ordered Si₀.₅Sn₀.₅ (space group P3m1, #156)
functional: DFT-PBE
volume per atom: 27.9 A^3/atom